harmonic transition-state theory on RPBE//rev-vdW-DF2 predicts that CH3OH* dissociation to CH2OH* and H* on the Ru(10-15) surface at a Cp precoverage of 1.8 nm⁻² (1.69 nm² cell) (remark: the barrier may be too high, as the path starts above the reactants' lowest state) has a log10(k_f/s⁻¹) at 200 °C of 5.3, a log10(k_f/s⁻¹) at 300 °C of 6.4, a log10(k_f/s⁻¹) at 400 °C of 7.2 and a base-10 logarithm of the per-site reverse rate constant in s⁻¹ at 300 °C and unit coverages of 3.8.
harmonic transition-state theory on r2SCAN+rVV10//rev-vdW-DF2 gives the reaction CH2C(O)CHC(CH)O* + O* → CH2C(O)CHC(C)O* + OH* on Rh(100) (remark: the same calculation in rev-vdW-DF2 missed its lab check on barriers) a log10 of the forward rate constant in site⁻¹ s⁻¹ at 200 °C and unit coverages of 1.3, a log10 of the forward rate constant in site⁻¹ s⁻¹ at 300 °C and unit coverages of 3.3, a log10 of the forward rate constant in site⁻¹ s⁻¹ at 400 °C and unit coverages of 4.7 and a base-10 logarithm of the per-site reverse rate constant in s⁻¹ at 300 °C and unit coverages of 2.6.
harmonic transition-state theory on r2SCAN+rVV10//rev-vdW-DF2 predicts that Ir(CH2CH)(C2H4)* → Ir(CH2CH)* + C2H4* on Ir(100) (remark: the same calculation in rev-vdW-DF2 missed its lab check on barriers; the saddle is mainly another motion than the bond's breaking) has a log10(k_f/s⁻¹) at 200 °C of 6.1, a log10(k_f/s⁻¹) at 300 °C of 7.1, a log10(k_f/s⁻¹) at 400 °C of 7.8 and a base-10 logarithm of the per-site reverse rate constant in s⁻¹ at 300 °C and unit coverages of 9.5.
harmonic transition-state theory on r2SCAN+rVV10//rev-vdW-DF2 predicts that the loss of one O atom from adsorbed N2O to the Mo(110) surface, leaving N2* and O*, at a C6H6 precoverage of 1.7 per nm² (1.75 nm² cell) (remark: the same calculation in rev-vdW-DF2 missed its lab check on clean surfaces' barriers; an adsorbed state may be short-lived; it may split as it lands) has a log10(k_f/s⁻¹) at 200 °C of 12.5, a log10(k_f/s⁻¹) at 300 °C of 12.7 and a log10(k_f/s⁻¹) at 400 °C of 12.7.